With r²SCAN, we obtain for a hydrogen–tantalum defect pair (H_i–Ta_Hf) in HfO4Zr (Pc, #7) (total magnetic moment 0 μB for q = +2 and 1 μB for q = +1) (remark: one charge is never the lowest (negative U); the pair isn't bound at some charges; the host also self-traps holes; such values missed their lab check) a free-to-bound emission linewidth at 0 K (hole capture in charge state +1) of 0.52 eV.